I substituting for Te (I_Te) (next to 1 Bi and 5 Sn) in Sn4BiTe5 in I4/m (1/15 substitution) was studied in DFT (LDA), where its ΔE_sub equals -0.06 eV. Pd substituting for Pt (Pd_Pt) (site 1 of 2) in Ti6Pt7Al16 in Fm-3m (1/7 substitution) was studied in rev-vdW-DF2, where its ΔE_sub equals 0.72 eV. As substituting for S (As_S) in LiLuS2 in R-3m (1/14 substitution) was studied in hybrid DFT (HSE06) (remark: doubtful: it includes the strain energy of another functional's geometry), where its ΔE_sub equals 3.40 eV. Within DFT (PBEsol), Zn substituting for Ga (Zn_Ga) in Ir7Ga in Fm-3m (1/4 substitution) is found to have a ΔE_sub of 0.39 eV. Within hybrid DFT (HSE06), P substituting for Sb (P_Sb) (4-fold site) in BaPdZnSb2 in Cmme (1/12 substitution) is found to have a ΔE_sub of 0.50 eV. Within DFT (PBEsol), Co substituting for Ge (Co_Ge) in Zr3GeO8 in I-42m (1/4 substitution) (remark: doubtful: two programs disagree under PBEsol) is found to have a ΔE_sub of 4.25 eV. Sn substituting for Ga (Sn_Ga) (site 2 of 2) in Ga2AlB2P5 in Cm (1/10 substitution) was studied in DFT (PBEsol), where its ΔE_sub equals 1.77 eV. Within hybrid DFT (HSE06), Cd substituting for Sc (Cd_Sc) (next to 2 In, 2 Mg and 8 Sc) in MgSc6In in P4/mmm (1/24 substitution) is found to have a ΔE_sub of -0.51 eV. Ge substituting for P (site 3 of 4) in In5AlP4As2 in Pm (1 in 16) was studied in DFT (r2SCAN) (remark: doubtful), where its ΔE_sub equals 1.67 eV. Zn substituting for Co (Zn_Co) in La3Co2Sn7 in P2/m (1/4 substitution) was studied in hybrid DFT (HSE06), where its ΔE_sub equals -0.24 eV. Within MACE-MPA-0 (machine-learned potential), S substituting for O (next to 2 Ti) in BaTiO3 in Amm2 (1 in 24) is found to have a ΔE_sub of 3.80 eV. Within SevenNet-0 (machine-learned potential), As substituting for Te (As_Te) (site 2 of 7) in Cd2Hg2Zn3Te7 in Cm (1/21 substitution) is found to have a ΔE_sub of 0.80 eV. Co substituting for Ti in TiAu4 in C2/m (1 in 6) was studied in hybrid DFT (HSE06) (remark: doubtful), where its ΔE_sub equals 0.86 eV. Within r²SCAN+rVV10, Sr substituting for La (Sr_La) (20-fold site) in LaCo4B in P6/mmm (1/6 substitution) (remark: doubtful: it includes the strain energy of another functional's geometry) is found to have a ΔE_sub of 0.85 eV. Within PET-OMat-S (machine-learned potential), Mg substituting for Si in 3C-SiC in F-43m (1 in 27) is found to have a ΔE_sub of 4.03 eV. Ag substituting for Zn in Mg2Cd2ZnS5 in Cm (1 in 5) was studied in DFT (LDA) (remark: doubtful: it includes the strain energy of another functional's geometry), where its ΔE_sub equals 2.43 eV. Zr substituting for Hf (Zr_Hf) in Hf2NiAl3 in P6_3/mmc (1/12 substitution) was studied in r²SCAN+rVV10, where its ΔE_sub equals -0.14 eV. P substituting for B in AlB2-type TaB2 in P6/mmm (1 in 16) was studied in AM05 (remark: doubtful: it includes the strain energy of another functional's geometry), where its ΔE_sub equals 3.86 eV. Within DFT (PBEsol), Hg substituting for Ga (3-fold site) in Ba5Ga5Sn in P-6m2 (1 in 20) is found to have a ΔE_sub of -0.02 eV. Mn on a lattice site (Mn_Cr) in Cr in Im-3m (1/32 substitution) was studied in DFT (PBEsol) (remark: doubtful), where its ΔE_sub equals 0.02 eV. Within hybrid DFT (HSE06), Sn substituting for Ge (Sn_Ge) in Y8GaGe3Te4 in R-3m (1/6 substitution) is found to have a ΔE_sub of 0.61 eV. Within r²SCAN+D3(BJ), Ti substituting for Zr in Hf2Zr2VS10 in C2/m (1 in 4) is found to have a ΔE_sub of 0.95 eV. In substituting for Mg in MgMoRh2 in P4/mmm (1 in 8) was studied in hybrid DFT (HSE06), where its ΔE_sub equals -0.31 eV. Within hybrid DFT (HSE06), In substituting for Sn (site 1 of 6) in Sn3Ge2 in C2 (1 in 18) is found to have a ΔE_sub of 0.35 eV.